Simulation summary

[r²SCAN molecular dynamics] (100) face of silicon, 2×1 reconstructed and covered with one hydrogen per dimer atom, after 6.8 hydrogen atoms per square nanometer are swapped for chlorine, recoil ejection of Cl from the surface, outermost Cl atom with 1 Cl-Si bond to the surface, 5.111 eV recoil along the outward surface normal, 1.18 nm² cell, 0 K, single trajectory: change in potential energy ΔU at t = 10.13 fs = 0.96 eV, change in potential energy ΔU at t = 22.51 fs = 2.16 eV, change in potential energy ΔU at t = 38.02 fs = 3.20 eV, change in potential energy ΔU at t = 58.61 fs = 4.00 eV, change in potential energy ΔU at t = 82.46 fs = 4.23 eV
[r²SCAN molecular dynamics] clean W(100), one impact of a neutral 15 eV He atom, incident along the normal, on a line that passes 0.19 Å from W 1.5 Å below the top and 0.21 Å from W 4.7 Å below the top, slab at 0 K, depths below the host's highest atom, negative above it (remark: one trajectory, not a mean): change in potential energy ΔU at t = 14.7 fs = 13.78 eV, change in potential energy ΔU at t = 18.3 fs = 3.80 eV, change in potential energy ΔU at t = 23.8 fs = 1.05 eV, change in potential energy ΔU at t = 26.4 fs = 0.54 eV, change in potential energy ΔU at t = 28.9 fs = 0.37 eV, change in potential energy ΔU at t = 33.9 fs = 0.34 eV
[r²SCAN molecular dynamics] graphite(0001) surface, one impact of a neutral 5 eV Ar atom, approach at 45° from perpendicular, extrapolated incoming path passing two first-layer C atoms at 1.90 and 0.92 Å, target temperature 0 K, depth increasing inward from the highest host atom (remark: the total energy wasn't well conserved; one trajectory, not a mean): change in potential energy ΔU at t = 1.3 fs = -0.03 eV, change in potential energy ΔU at t = 15.6 fs = 0.08 eV, change in potential energy ΔU at t = 28.6 fs = 0.58 eV, change in potential energy ΔU at t = 44.2 fs = 1.62 eV, change in potential energy ΔU at t = 46.8 fs = 1.73 eV, change in potential energy ΔU at t = 62.4 fs = 1.79 eV